Computed values

wurtzite GaN, Ca_Ga-V_N complex, charge +1, spin 1/2, about Cs symmetry, nucleus: Ga with 4 N at 1.93 to 1.99 Å, 3.04 Å from the atom with the most spin, mean of 2 alike
functional: DD-PBE0 on HSE06 geometries
⁶⁹Ga nuclear quadrupole coupling eQV_zz/h: 13.1 MHz
spin density integrated over the atom's Voronoi cell: 0.004 electrons